Computed values

Formula; Space group; Case; Theory; Result
trigonal In2AuSb3; No. 164; -; PBEsol; volume 26.0 Å³ per atom
trigonal ordered CuIn0.5Al0.5O2; No. 164; -1.6% (0001) biaxial strain; PBEsol; "lattice constant a 3.020 Å; lattice constant c 11.63 Å; density 6.020 g/cm³; mean distance to the nearest neighbour 1.891 Å; shortest distance from Al to its first shell of neighbours 1.970 Å; longest distance from Al to its first shell of neighbours 1.970 Å"